Q: What does r2SCAN+U and HSE06 give for maricite-type AgMnVO4?
A: The ε_inf is 4.59, the lattice contribution to the permittivity ε_latt is 10.8, the refractive index n is 2.14, the optical birefringence is 0.036, the R (below E_g) is 0.132 and the α_e is 11.4 Å³ per formula unit.

Q: What does r2SCAN and r2SCAN+rVV10 give for rhombohedral SnGeO3 [R-3, no. 148]?
A: The ε_inf is 4.43, the lattice contribution to the permittivity ε_latt is 5.38, the refractive index n is 2.10, the optical birefringence is 0.061, the R (below E_g) is 0.127 and the α_e is 9.30 Å³ per formula unit.